Calculated properties

Calculations on SiH$_{4}$* → SiH$_{3}$* + H* on Co/Si-terminated CoSi(100) with 1.3 iPr-amd per nm² (1.56 nm² cell, iPr-amd: N,N'-diisopropylacetamidinate) with rev-vdW-DF2 (remark: this method missed its lab check on clean surfaces' barriers; the saddle has no imaginary mode on a rigid slab; the saddle is mainly another motion than the bond's breaking) yield an E$_{a}$,rev (from separately adsorbed products) of 0.52 eV and a transition-state energy referenced to the vapour-phase reactant of -1.09 eV.
With PBEsol on rescaled r²SCAN geometries, we obtain for an unsupported (111) film with a thickness of 0.78 nm, made of AlOs in Pm$\bar{3}$m (conduction along [10$\bar{1}$] at 300 K, 9 layers of atoms, each face ending in aluminum) (remark: not checked against measurements) a ballistic conductance per unit width G/W of 8.00 G₀/nm, a Sharvin conductance per unit cross section G$_{Sh}$/A of 0.797 ×10¹⁵ S/m², a ballistic G/A as a fraction of the bulk value of 0.581 and a conductivity ratio σ/σ$_{bulk}$ assuming equal, constant relaxation times of 0.265.
With r²SCAN on r²SCAN+rVV10 geometries, we obtain for a surface As atom (bonded to 2 Ga and As; 1.0 Å above the adsorbate-free surface's top heavy atom) beside reacted N2O (split into N2 (with no bond to the surface) and O (on Ga)) on bare GaAs(110) (coverage 0.74 per nm²) (remark: other products may be lower) a ground-state Bader charge of As of -0.30 e and a Bader charge of As with the core hole (hole charge included) of -0.43 e.
Calculations on Ge$_\text{i}$ in MoN in Pnma with PBEsol on r²SCAN geometries (remark: not checked against measurements; the perfect host can distort, which makes this less sure; it pushes an atom of N off its site) yield a dissolution energy of Ge, referenced to bulk Ge of 6.88 eV.